Computed values

Formula & Case & Functional & Remark & Result \\
\hline
slab model of the antipolar orthorhombic Pbca ZrO2 (011) surface (free-standing, 3 cation layers) & indexed on a 10.1 × 5.3 × 5.1 Å cell, bare & PBEsol on r2SCAN+rVV10 geometries & not checked against measurements; the film left that phase as it relaxed, and what it became depends on the search & slab energy in excess of the bulk crystal divided by the total area of both surfaces 1.368 J m-2; energy with respect to the bulk monoclinic (P21/c) phase 1089.4 meV per cation; absolute difference in E_vac between the top and bottom surfaces 0.01 eV \\
t-Hf0.5Zr0.5O2 (112) slab in vacuum (P42/nmc, 8 cation layers) & indexed on a 3.6 × 3.6 × 5.2 Å cell, Hf and Zr in alternate planes, with 1 × (O replaced by 2 Cl) on each face per 37 Å² cell & LDA on r2SCAN+rVV10 geometries & not checked against measurements; the film left that phase as it relaxed, and what it became depends on the search & area-normalized excess energy ΔE/2A (average of both faces, relative to the crystal and free HCl and H2O at 0 K) 0.496 J m-2; E − E_ref (ref.: bulk monoclinic P21/c with isolated HCl and H2O at 0 K) 226.6 meV per cation; absolute difference in E_vac between the top and bottom surfaces 0.00 eV \\
slab model of the orthorhombic Pca21 HfO2 (001) surface (free-standing, 6 cation layers) & polar axis c, 1×2 cell, with 3 × (F⁻ added on the positive face and O replaced by F on the negative face) per 52 Å² cell & PBEsol on r2SCAN+rVV10 geometries & not checked against measurements; includes the effect of the field from its faces' net charge; it may have no barrier to the lower form; only metastable & area-normalized excess energy ΔE/2A (average of both faces, relative to the crystal and free HF and H2O at 0 K) 0.551 J m-2; E − E_ref (ref.: bulk monoclinic P21/c with isolated HF and H2O at 0 K) 210.2 meV per cation \\